[r2SCAN+DMFT at 600 K with a fixed double counting, paramagnetic] TiW3 (space group Immm, orthorhombic): band gap of the paramagnetic state from DMFT = 0.0 eV, ratio of the DMFT effective mass to the band mass = 1.05, γ per formula unit (DMFT) = 7.1 mJ/(mol K²), maximum root-mean-square z component of the instantaneous local moment in DMFT = 1.56 μ_B, DMFT long-time local moment along one axis in the paramagnetic state, maximum over sites = 0.10 μ_B
[r2SCAN+U] Mn3GaO6 (space group Ia-3, cubic): maximum local magnetic moment = 3.33 μ_B, spontaneous magnetization = 0.00 T, energy advantage of parallel spin alignment over the best alternative arrangement = -15 meV per magnetic atom
[r2SCAN] Co3Ni4Cu (space group P4/mmm, tetragonal), (102) face: electron work function = 4.59 eV
[G₀W₀@r2SCAN] C14H6N6Se (space group P-1): calculated smallest vertical QP gap minus fundamental QP gap (G₀W₀ without e–h interaction) = 0.04 eV
[r2SCAN] Fe2SiN3 (space group Cmc21, orthorhombic): volume = 10.6 A^3/atom
[HSE06] LaMo2O6 (space group Pc, monoclinic): HSE06 mean altermagnetic band splitting = 0.011 eV
[r2SCAN] TiRu2O6 (space group P21/c, monoclinic): calculated density = 6.13 g/cc, signed distance to the hull of all other phases (positive above) = 12 meV/atom, E_coh = 5.71 eV/atom, D(EF) = 0.29 per eV per atom
[r2SCAN] Zr2Rh3Si4 (space group Cmce, orthorhombic), (001) face: surface energy σ = 2.03 J/m2